Crystal  System  Method  Remark  Isotropic ⁵³Cr hyperfine coupling a [MHz]  Axial ⁵³Cr hyperfine coupling b (A∥ = a + 2b) [MHz]
zinc blende Si0.5Ge0.5  chromium in an interstitial position, an ordered alloy, charge +1, spin 5/2, about Td symmetry, nucleus: Cr with 4 Si at 2.51 Å and 6 Ge at 2.81 to 2.82 Å, part of the defect and with the most spin  PBEsol on HSE06 geometries  transition-metal guests' couplings missed their lab check; the orbital term is left out, and may be large  14.8  0.00